{"compound": "rhombohedral Sc2SiO", "space_group": "R-3m, no. 166", "method": "SCAN+rVV10", "enthalpy of formation [eV atom⁻¹]": -1.87}
{"compound": "monoclinic Pd3Cu2In2", "space_group": "C2/m, no. 12", "method": "PET-OMat-S (machine-learned potential)", "enthalpy of formation [eV atom⁻¹]": -0.32}
{"compound": "orthorhombic Y4SiGeSe2", "space_group": "Cmmm, no. 65", "method": "r2SCAN", "enthalpy of formation [eV atom⁻¹]": -1.59}
{"compound": "InNbS3", "space_group": "P21/m", "method": "r2SCAN+rVV10", "remark": "doubtful: it includes the strain energy of another functional's geometry", "enthalpy of formation [eV atom⁻¹]": -0.89}